{"formula": "B-doped rutile TiO2 with 2 B replacing Ti and 1 O vacancy per 12 formula units", "case": "stress-free P1 phase, most stable arrangement tested, ideal rutile frame with a ≤ b, single-domain state at fixed strain and 0 K", "xc": "DFT (LDA)", "remark": "the same calculation in r2SCAN+rVV10 missed its lab check; the rutile cell is partly reconstructed; the rutile cell can't hold a distortion that may lower it; the cell is polar, so this may be a frozen ferroelectric's response; undoped rutile TiO2 comes out much too soft", "effective dielectric constant along the c axis over a ±1 MV/cm field range": 68.3, "induced polarization along c at 1 MV/cm [μC cm⁻²]": 5.96, "ESD at 1 MV/cm along c [J/cm³]": 2.95}
{"formula": "surface dissociation step PF3* + * → PF2* + F* on Co/Si-terminated CoSi(100)", "xc": "harmonic transition-state theory on optB88-vdW//rev-vdW-DF2", "remark": "the same calculation in rev-vdW-DF2 missed its lab check on barriers", "log10 k_fwd (s⁻¹) at 200 °C": 4.2, "log10 k_fwd (s⁻¹) at 300 °C": 5.7, "log10 k_fwd (s⁻¹) at 400 °C": 6.7, "log10 of the reverse rate constant in s⁻¹ at 300 °C, per site at unit coverages": 7.7, "log10 of the reactive sticking coefficient at 300 °C": 0.0}
{"formula": "clean Si0.5Ge0.5(001)-2×1", "case": "band of the bend of SiH bonded to two Cl and Si (the higher in wavenumber of 2 such; one mode per cell) at the reacting site after the step SiH2Cl2(g) → SiHCl2* + H* (at the two atoms of one dimer (bare Si and bare Si)), 2.5 nm² cell", "xc": "rev-vdW-DF2", "remark": "not checked against measurements; the product may have lower forms", "IR intensity per cell with the field normal to the surface [km/mol]": 1.1}
{"formula": "bare CoSi2(111), ending in a Si-Co-Si trilayer", "case": "surface Si atom (bonded to 3 Co and Si, and to N of the adsorbate; 0.1 Å above the adsorbate-free surface's top heavy atom) beside reacted SiH2(NHtBu)2 (split into C8H21N2Si (on Co and Si) and H (on Co and Si)), coverage 0.91 per nm²", "xc": "r²SCAN on r²SCAN+rVV10 geometries", "remark": "other products may be lower", "Bader effective charge of silicon in the ground state [e]": 0.93, "q_Bader(Si) with the core hole (hole charge included) [e]": 0.07}
{"formula": "wurtzite beryllia", "sg": "P63mc, #186", "case": "N substituting for O", "xc": "r²SCAN with HSE06 band edges", "remark": "a charge may not be stable; the carriers may be the host's own; this method missed its lab check", "most positive stable charge state [e]": 4}
{"formula": "monoclinic hafnia", "sg": "P21/c, #14", "case": "C at an interstitial site, total magnetic moment 1 μB for q = -3 and 0 μB for q = -4, metastable configuration at q = -3", "xc": "DFT-HSE06", "remark": "one charge is never the lowest (negative U); the same atoms are lower as another defect; the host also self-traps holes; from an extrapolated curve; such barriers missed their lab check, and real ones can be far lower", "classical hole capture barrier at charge -4 from the configuration coordinate diagram [eV]": 2.41}
{"formula": "CCHO* → CCO* + H* on Ru(10-15)", "xc": "harmonic transition-state theory on optB88-vdW//rev-vdW-DF2", "remark": "the same calculation in rev-vdW-DF2 missed its lab check on barriers", "log10 k_fwd (s⁻¹) at 200 °C": 5.8, "log10 k_fwd (s⁻¹) at 300 °C": 7.1, "log10 k_fwd (s⁻¹) at 400 °C": 8.0, "log10 of the reverse rate constant in s⁻¹ at 300 °C, per site at unit coverages": 6.6}
{"formula": "the gas-phase ion-pair formation e⁻ + YCl3(PH3) → YCl3⁻ + PH3⁺ + e⁻", "xc": "CCSD(T)//ωB97X-D3(BJ)", "remark": "not checked against measurements", "thermodynamic threshold energy at 0 K [eV]": 9.11}
{"formula": "isolated C atom on a single WSe2 layer", "xc": "DFT-PBEsol", "remark": "not checked against measurements; the adatom is metastable, as it's lower once it enters or rearranges the surface", "atomic adsorption energy with respect to the isolated atom (negative means binding) [eV]": -4.689}
{"formula": "gas-phase reaction Sn(tBu)(NMe2)3 → SnH(NMe2)3 + Me2C=CH2", "xc": "transition-state theory on PBE0-D3(BJ)", "remark": "not checked against measurements", "log10 of the high-pressure-limit rate constant in s⁻¹ at 200 °C": -19.6, "log10 of the high-pressure-limit rate constant in s⁻¹ at 300 °C": -13.8, "log10 of the high-pressure-limit rate constant in s⁻¹ at 400 °C": -9.7}
{"formula": "the Ru adatom on Al/Ru-terminated Os2Al3-type Ru2Al3(112)", "case": "ideal cut, lowest-energy termination", "xc": "r²SCAN + transition-state theory with r²SCAN vibrations", "remark": "this method missed its lab check on pure metals' adatoms; uses lower magnetic states in which it wasn't relaxed; this ideal face wouldn't be stable in equilibrium", "log10 of the single-defect diffusivity in the [-110] direction in cm² s⁻¹ at 300 °C": -14.5, "decimal logarithm of the thickness-weighted surface mass diffusivity δD in cm³/s at 100 °C, [-110] direction, in the stoichiometric crystal": -43.4, "decimal logarithm of the thickness-weighted surface mass diffusivity δD in cm³/s at 300 °C, [-110] direction, in the stoichiometric crystal": -31.9, "decimal logarithm of the thickness-weighted surface mass diffusivity δD in cm³/s at 400 °C, [-110] direction, in the stoichiometric crystal": -28.7}
{"formula": "Mo/N-terminated β-Mo2N(001) with adsorbed MoOBr3", "xc": "detailed balance with unit sticking on RPBE//rev-vdW-DF2", "remark": "the same calculation in rev-vdW-DF2 missed its lab check on binding energies", "log10 k_des (s⁻¹) at 200 °C": -17.8, "log10 k_des (s⁻¹) at 300 °C": -11.3, "log10 k_des (s⁻¹) at 400 °C": -6.8}
{"formula": "unsupported (001) nanosheet comprising 6 cationic layers of t-ZrO2 (P42/nmc)", "case": "indexed with a = 3.6 Å, b = 3.6 Å, c = 5.2 Å, clean slab biaxially strained by +1.5%", "xc": "one-shot HSE06 on r²SCAN+rVV10 orbitals and geometries", "remark": "not checked against measurements", "energy of the corresponding bulk at the same strain with respect to unstrained monoclinic (P21/c) bulk [meV per cation]": 131.3}
{"formula": "CH3CHCO* → CH2CHCO* + H* on Co(0001)", "xc": "rev-vdW-DF2", "d(C–H) at the transition state for the bond being cleaved [Å]": 1.46, "magnitude of the TS imaginary frequency with the slab atoms held fixed [1/cm]": 799, "net atomic Bader charges summed over the adsorbate in the transition state [e]": -0.77, "zero-point energy correction to the forward activation energy [eV]": -0.14}
{"formula": "monoclinic (P21/c) HfO2 with W on 6.25% of the cation sites and compensating vacancies on 3.12% of the cation sites", "case": "stress-free, one quasi-random Hf29W2O64 cell", "xc": "r²SCAN+rVV10", "remark": "not checked against measurements", "average high-frequency dielectric constant ε_∞": 4.70}
{"formula": "bare TiN(100) surface", "case": "reaction Mo(PhEt)2 → Mo(PhEt)* + PhEt* (Mo(PhEt)2 = bis(ethylbenzene)molybdenum) at a full inhibitor layer of butanethiol (bound by BuSH → C4H9S* + ½ H2; 5.6 per nm²), at a gas pressure of 10 Pa, in a 1.78 nm² simulation cell", "xc": "transition-state theory on optB88-vdW//r²SCAN+rVV10", "remark": "not checked against measurements; a structure isn't fully relaxed; from a constrained structure, not a true saddle; its electronic state is in doubt; the final products' energy is unknown; the inhibitors move aside, over an unknown barrier; the reference layer relaxed to a lower form; with estimated vibrations", "log10 of the net rate per site in s⁻¹ at 150 °C, ignoring competing reactions": -111.0, "log10 of the net rate per site in s⁻¹ at 250 °C, ignoring competing reactions": -90.1, "log10 of the net rate per site in s⁻¹ at 350 °C, ignoring competing reactions": -75.9}
{"formula": "interstitial W atom inside a free-standing 2H-WS2 monolayer at −2% biaxial strain", "xc": "rev-vdW-DF2", "remark": "the same atoms are lower as another defect; not checked against measurements", "binding energy of the free neutral atom to the sheet (positive if bound) [eV]": 2.64}
{"formula": "α-quartz SiO2", "sg": "P3221", "case": "Mg on Si's site next to N on O's site, charge +1, C1 symmetry", "xc": "DFT-r2SCAN", "N-O bond distance at the defect site [Å]": 1.259, "total spin magnetic moment [μB]": 2}
{"formula": "surface-bound SiCl3N(CH3)2 on silicon-terminated Mo5Si3(110)", "xc": "rev-vdW-DF2", "remark": "this method missed its lab check", "adsorption energy ΔE_ads (exothermic negative) [eV]": -0.59, "E_form relative to CH4, NH3, SiH4, HCl and H2 gases [eV]": -1.68}
{"formula": "a single Ni adatom on two layers of pseudomorphic Ni on Cu(111)", "xc": "DFT-PBEsol", "remark": "the same calculation in r2SCAN+rVV10 missed its lab check on metal adatoms; the added element's arrangement is assumed", "atomic adsorption energy with respect to the isolated atom (negative means binding) [eV]": -4.270}
{"formula": "tetragonal PTO", "case": "As substituting for O, substitutional site 1b, coordination number 1 with Ti ligands, mean bond length at the site 1.76 Å", "xc": "DD-RSH-CAM", "remark": "a further charge may be stable; this method missed its lab check", "most positive stable charge state [e]": 5, "lowest stable charge state [e]": -1}
{"formula": "Mo", "sg": "Im-3m", "case": "C migration by the interstitial mechanism", "xc": "r²SCAN+rVV10 on rescaled r²SCAN geometries", "remark": "the same calculation in r2SCAN missed its lab check on diffusivities", "migration energy for three-dimensional diffusion excluding zero-point energy [eV]": 1.35, "E_m for 3D diffusion (incl. r2SCAN ZPE) [eV]": 1.32}
{"formula": "aqueous cleavage of the Si-H bond of SiH-H on an edge of a ten-atom cage cut from silicon and capped with H, as on a (100) face (a cluster model of silicon) by water", "case": "direct pathway with no adduct intermediate, in pure water, 3 extra water molecules treated explicitly", "xc": "PBE0-D3(BJ)/SMD//B3LYP-D4", "remark": "this method missed its lab check; the change with temperature is unreliable", "log10 of the Eyring rate constant per bond (s⁻¹) in pure water at 80 °C": -6.3, "log10 of the Eyring rate constant per bond (s⁻¹) in pure water at 160 °C": -4.4}
{"formula": "tetragonal CaGe2Pt2", "sg": "P4/nmm, #129", "case": "geometry optimized at the r²SCAN level", "xc": "PBEsol + Boltzmann transport with a constant mean free path", "remark": "not checked against measurements", "Δρ_⊥/ρ_0 (orbital, averaged over three axes, Bλ = 100 T·nm) [%]": 2.9, "Δρ_⊥/ρ_0 (orbital, averaged over three axes, Bλ = 1000 T·nm) [%]": 83, "longitudinal orbital MR (three-axis average, field × mean free path = 100 T nm) [%]": 1.1, "longitudinal orbital MR (three-axis average, field × mean free path = 1000 T nm) [%]": 23}